| formula | system | theory | remark | DOS at the Fermi level in cation layer 1 [per eV per cation] | DOS at the Fermi level in cation layer 2 [per eV per cation] | DOS at the Fermi level in cation layer 3 [per eV per cation] | DOS at the Fermi level in cation layer 4 [per eV per cation] | DOS at the Fermi level in cation layer 5 [per eV per cation] | DOS at the Fermi level in cation layer 6 [per eV per cation] |
|---|---|---|---|---|---|---|---|---|---|
| ferroelectric Pca2_1 Hf₀.₅Zr₀.₅O₂(001) film sandwiched between W(110) electrodes under short-circuit conditions | 8 cation planes, ordered alloy film, bcc W strained in-plane to the film, monodomain with abrupt interfaces, P from cubic fluorite, up-polarized (bottom to top), one interstitial H between planes 5 and 6 of cations from the bottom, density one per 79 Å², neutral cell, planes numbered from the interface P points away from | r²SCAN+rVV10 | not checked against measurements | 0.11 | 0.0064 | 0.00035 | 3e-05 | 5.8e-05 | 0.00068 |
| wurtzite Al₀.₆₇Sc₀.₃₃N(0001) capacitor with short-circuited Pt(111) electrodes | 8 cation planes thick, ordered alloy with zigzag chains of the rarer cation, fcc Pt strained to fit the film, abrupt single-domain model, polarized from bottom to top, with one added H atom in the layer of cation plane 5 from the bottom, one per 55 Å², neutral cell, planes counted from the interface that the polarization points away from | r²SCAN+rVV10 | not checked against measurements | 0.020 | 0.0032 | 0.00036 | 9.8e-05 | 0.00020 | 0.00053 |
| a shorted capacitor of tetragonal (P4mm) BaTiO3 (001) between O-ended RuO2(110) electrodes | 11 cation planes thick, ending in TiO2, rutile RuO2 strained to fit the film, abrupt single-domain model, polarity named as it started, planes counted from the interface that the polarization points away from | r²SCAN+rVV10 | not checked against measurements; the film didn't stay uniform, so its phase and any polarization are only the starting ones | 0.077 | 0.0016 | 0.0016 | 3.6e-05 | 0.00011 | 1.6e-06 |
| MFM capacitor at 0 V (ferroelectric: Pca21 Hf₀.₅Zr₀.₅O₂ (111), both electrodes: Rh (111)) | 6 cation planes thick, ordered alloy, fcc Rh strained to fit the film, abrupt single-domain model, polarization counted from cubic fluorite, with 1 O removed for each outermost cation at its top interface, polarized toward the top interface, planes counted from the interface that the polarization points away from | r²SCAN+rVV10 | not checked against measurements | 0.057 | 0.0035 | 0.00019 | 0.00049 | 0.011 | 0.17 |
| FE Hf₀.₅Zr₀.₅O₂ (orthorhombic, Pca21, (001) orientation) contacted on both sides by ZrN(001) electrodes shorted together | 8 cation planes thick, ordered alloy, rock-salt ZrN strained to fit the film, abrupt single-domain model, polarization counted from cubic fluorite, polarized from bottom to top, with one O moved from the film's outermost layer into the electrode at the bottom interface, one per 53 Å², neutral cell, planes counted from the interface that the polarization points away from | r²SCAN+rVV10 | not checked against measurements; the defect may be spread over several sites | 0.061 | 0.011 | 0.0012 | 0.00014 | 0.00021 | 0.0023 |
| zero-bias junction of w-AlN(0001) with Ti-terminated TiN(111) on both sides | 8 cation planes thick, rock-salt TiN strained to fit the film, abrupt single-domain model, with 1 N added for each outermost cation at its top interface, polarized toward the top interface, planes counted from the interface that the polarization points away from | r²SCAN+rVV10 | not checked against measurements | 0.011 | 0.00066 | 8.7e-05 | 7.8e-06 | 5.2e-06 | 3.2e-05 |